Simulation summary

SiO2 (amorphous, dried, strained and exposed Si, free OH: 1.4/nm²), C atom (bonded to H, 2 C and Co; one of 5 alike) of intact adsorbed CoCp(CO)2, surface coverage 0.69 nm⁻² by r²SCAN on r²SCAN+rVV10 geometries (remark: one small patch, and a learned potential made the glass; the surface is metastable, as it has a lower form; at best metastable, as a reacted form is lower) => Q_Bader of C (ground state) -0.05 e, final-state partial charge on C from Bader analysis, including the charge of the core hole -1.23 e, ΔN_Bader of the adsorbate (core-hole state minus ground state, overestimates charge transfer) 0.18, max–min spread in initial-state C 1s chemical shifts among like atoms 0.26 eV
4H-CSi, Ga(Si)-Ga(Si) pair, 4H polytype, charge 0, on the Si site with 4 C at 1.89 to 1.90 Å, atom: C with 2 Si at 1.82 to 1.83 Å and 2 Ga at 1.99 to 2.04 Å, 2.0 Å from the defect by DFT (r2SCAN) (remark: the ground state's spin is unsure) => QTAIM atomic charge of C in the ground state -2.08 e
bare 2×2 adatom–rest-atom reconstructed (111) face of Si, C atom (in C2H4O2; bonded to 3 H and C) of reacted acetic acid (inserted into a surface Si-Si bond), surface coverage 0.65 nm⁻² by r²SCAN on r²SCAN+rVV10 geometries (remark: the real surface's full reconstruction is left out; other products may be lower) => Q_Bader of C (ground state) -0.01 e, final-state partial charge on C from Bader analysis, including the charge of the core hole -1.13 e, ΔN_Bader of the adsorbate (core-hole state minus ground state, overestimates charge transfer) 0.28
bare AlN (10-10) substrate, C atom (bonded to 2 F and C) of intact adsorbed hexafluorobutadiene, surface coverage 1.08 nm⁻² by r²SCAN on r²SCAN+rVV10 geometries (remark: at best metastable, as a reacted form is lower; less sure, as electrons probably drifted into a level that the hole pulls down) => final-state partial charge on C from Bader analysis, including the charge of the core hole 0.30 e, ΔN_Bader of the adsorbate (core-hole state minus ground state, overestimates charge transfer) 0.31
F-terminated m-HfO2(-111) (18.3 F nm⁻²), C atom (bonded to H, 2 C and Mg; C-C 1.39 to 1.49 Å, C-Mg 2.28 Å) of intact adsorbed MgCp2, surface coverage 0.76 nm⁻² by r²SCAN on r²SCAN+rVV10 geometries (remark: the surface is metastable, as it has a lower form; partly dissociated, with a bond stretched by over 18%; a bond of the surface opens) => Q_Bader of C (ground state) -0.23 e, final-state partial charge on C from Bader analysis, including the charge of the core hole -1.30 e, ΔN_Bader of the adsorbate (core-hole state minus ground state, overestimates charge transfer) 0.16
bare m-ZrO2(-111) surface, C atom (in C3H9OSi; bonded to 3 H and Si; one of 3 alike) of reacted SiMe3(OH) (split into C3H9OSi (on Zr) and H (on O)), surface coverage 0.75 nm⁻² by r²SCAN on r²SCAN+rVV10 geometries (remark: other products may be lower) => Q_Bader of C (ground state) -0.65 e, final-state partial charge on C from Bader analysis, including the charge of the core hole -1.38 e, ΔN_Bader of the adsorbate (core-hole state minus ground state, overestimates charge transfer) 0.11, max–min spread in initial-state C 1s chemical shifts among like atoms 0.32 eV
β-Si3N4(0001) with 6.0 OH and 6.0 NH per nm², C atom (in C12H33N4Zr; bonded to 3 H and N; C-N 1.44 Å; one of 3 alike) of reacted Zr(NEtMe)4 (turned into C12H33N4Zr (with H from the slab, on O)), coverage 0.67 per nm² by r²SCAN on r²SCAN+rVV10 geometries (remark: the surface is metastable, as it has a lower form; other products may be lower) => Q_Bader of C (ground state) 0.38 e, final-state partial charge on C from Bader analysis, including the charge of the core hole -0.74 e, ΔN_Bader of the adsorbate (core-hole state minus ground state, overestimates charge transfer) 0.08, max–min spread in initial-state C 1s chemical shifts among like atoms 0.37 eV
clean C54 TiSi2(001) surface, C atom (bonded to 3 H and C, and to Ti of the surface) of intact adsorbed SiH3(NiPr2), surface coverage 0.64 nm⁻² by r²SCAN on r²SCAN+rVV10 geometries (remark: the thin slab distorts; the surface is metastable, as it has a lower form; a bond of the surface opens) => Q_Bader of C (ground state) -0.07 e, final-state partial charge on C from Bader analysis, including the charge of the core hole -1.14 e, ΔN_Bader of the adsorbate (core-hole state minus ground state, overestimates charge transfer) 0.44